First-principles data

[GLLB-SC] antifluorite Li2Se, (001)-plane biaxial strain: +1.5%, cell clamped out of plane (remark: doubtful): electron band mass = 0.40 m₀
[rSCAN] rock-salt CaS in Fm-3m: electron band mass = 0.42 m₀
[PBE+rVV10L] wurtzite BP, ε_biax = +0.8% in the (11-20) plane: electron band mass = 0.35 m₀; vs observed: unstrained BP (zincblende, F-43m): electron mass = 0.67 m_e (300 K)
[DFT (LDA)] GaInN3Sc in P3m1: electron band mass = 0.34 m₀
[PBE+D3] Al4As3P in R3m: electron band mass = 0.33 m₀
[DFT (r2SCAN)] Al2BP3 in I-4m2: electron band mass = 0.34 m₀
[DFT (PBEsol)] Cl2Pb in Fm-3m: electron band mass = 0.45 m₀
[DFT (PBEsol)] Al2HgTe4 in I-4 (remark: doubtful): electron band mass = 0.27 m₀
[DFT (r2SCAN)] B3 AlP: electron band mass = 0.32 m₀
[DFT (PBEsol)] HAlO2 in Pmn21: electron band mass = 0.39 m₀
[WC] K3P in Fm-3m: electron band mass = 0.16 m₀
[PBE+D4] antiperovskite Ca3NSb, ε_biax = -1% in the (111) plane (remark: doubtful: the gap is so narrow that the bands may be inverted): electron band mass = 0.13 m₀
[MS2] rock-salt CaSe in Fm-3m: electron band mass = 0.40 m₀
[DFT (PBEsol)] GaB2N2P in I-4m2 (remark: doubtful): electron band mass = 0.40 m₀
[DFT (LDA)] wurtzite CdSe in P63mc, at 1 gigapascals: electron band mass = 0.05 m₀; vs observed: CdSe (P63mc) at ambient pressure: electron mass = 0.13 m_e (mean value)
[DFT (PBEsol)] CdS2Sn in R3m: electron band mass = 0.51 m₀
[LAK] normal spinel Al2MgO4, uniaxial strain ε = -3% along [001]: electron band mass = 0.39 m₀
[DFT (PBEsol)] Mg2Te3Zn in I-4m2: electron band mass = 0.14 m₀
[DFT (PBE)] beta-cristobalite-type GeO2 in I-42d: electron band mass = 0.52 m₀
[DFT (PBE)] Al2MgSe4 spinel: electron band mass = 0.37 m₀
[WC] InGaAlAs3 in Imm2: electron band mass = 0.04 m₀
[PBE+D3(BJ)+SOC] zinc-blende CdTe in F-43m, -1.2% biaxial strain in the (001) plane: electron band mass = 0.05 m₀; vs observed: unstrained CdTe (F-43m): electron mass = 0.11 m_e (density-of-states)
[MS2] C2SiTi in P3m1, +2.25% strain along [11-20], no Poisson relaxation (remark: doubtful: the k-points may have missed a band edge, or a crossing of bands): electron band mass = 0.33 m₀
[DFT (PBEsol)] ScAlN2 in R3m (remark: doubtful): electron band mass = 1.79 m₀
[DFT (PBE)] Au2S in Pn-3m, at 2 GPa: electron band mass = 0.47 m₀
[DFT (PBE)] zinc-blende CSi: electron band mass = 0.29 m₀; vs observed: electron mass = 0.32 m_e (3C, conductivity)
[GLLB-SC] AlBN2 in R3m: electron band mass = 0.45 m₀
[revPBE] C in Fd-3m, -2% biaxial strain in the (001) plane: electron band mass = 0.40 m₀; vs observed: unstrained C (diamond, Fd-3m): electron mass = 0.386 m_e (single crystal, conductivity, time-resolved cyclotron resonance)
[r2SCAN+rVV10] HfO4Sn in I41md: electron band mass = 0.34 m₀
[DFT (PBE)] CaSe2Zn in P3m1: electron band mass = 0.14 m₀
[PBE+D3] B3 AlAs: electron band mass = 0.32 m₀; vs observed: electron mass = 0.35 m_e (zincblende, X minimum)
[LDA (VWN)] antifluorite Li2Te, uniaxial strain ε = -1.2% along [111]: electron band mass = 0.35 m₀